Calculations on an Au_{i} center in C-type dysprosium(III) oxide with HSE06 (remark: this charge state isn't settled) yield a nearest-neighbor Au-O distance (charge state -2) of 2.47 Å.

Calculations on an Au_{Ti} center in rhombohedral barium titanium oxide [R3m] with r2SCAN yield a nearest-neighbor Au-O distance (charge state -2) of 2.15 Å, an off-center distance of the Au dopant, charge state -2 of 0.09 Å, a nearest-neighbor Au-O distance (charge state -3) of 2.21 Å and an off-center distance of the Au dopant, charge state -3 of 0.05 Å.

With HSE06, we obtain for Au on Li's site in ferroelectric LiTaO3 [R3c] a nearest-neighbor Au-O distance (charge state +4) of 1.97 Å, an off-center distance of the Au dopant, charge state +4 of 0.30 Å, a nearest-neighbor Au-O distance (charge state +2) of 1.96 Å, an off-center distance of the Au dopant, charge state +2 of 0.75 Å, a nearest-neighbor Au-O distance (charge state 0) of 2.16 Å and an off-center distance of the Au dopant, charge state 0 of 0.62 Å.

With HSE06, we obtain for an Au_{i} center in tungstic oxide [P21/c] (remark: this charge state isn't settled) a nearest-neighbor Au-O distance (charge state +4) of 1.97 Å, a nearest-neighbor Au-O distance (charge state +3) of 1.94 Å and a nearest-neighbor Au-O distance (charge state +1) of 2.33 Å.